Computed values

formula, symmetry, case, functional, result
Ta3W2Fe, P4/mmm, -, N12, density of states N(E) averaged over approximately E_F ± 0.4 eV 0.701 states/eV per atom; spin polarization near the Fermi level 16.80 %; maximum spin magnetic moment on a single atom 0.856 μB
Pt2Ca3Ge3, P2_1/m, "neutral native Pt interstitial, supercell of 32 atoms", r²SCAN, density of states N(E) averaged over approximately E_F ± 0.4 eV 0.450 states/eV per atom
Au2Nb, P6/mmm, "Al-on-Nb substitution, 1 of 9 replaced", r2SCAN+SOC, density of states N(E) averaged over approximately E_F ± 0.4 eV 0.419 states/eV per atom
TiNb2Al9, Fmmm, -, HISS, density of states N(E) averaged over approximately E_F ± 0.4 eV 0.220 states/eV per atom
AlNi3La2Ge4, P-4m2, "Ga-on-Ge substitution (site 1 of 3), doped with 25% gallium", r2SCAN+rVV10, density of states N(E) averaged over approximately E_F ± 0.4 eV 0.438 states/eV per atom
AgBa5, P4/mmm, "Pt-on-Ag substitution, 1 of 4 replaced", HSE, density of states N(E) averaged over approximately E_F ± 0.4 eV 1.151 states/eV per atom
B2 cobalt aluminide, -, "Mo-on-Co substitution, 1 of 16 replaced", HSE, density of states N(E) averaged over approximately E_F ± 0.4 eV 0.189 states/eV per atom
CoFeZr4, I422, "Hf-on-Zr substitution, 1 of 16 replaced", HSE, density of states N(E) averaged over approximately E_F ± 0.4 eV 0.619 states/eV per atom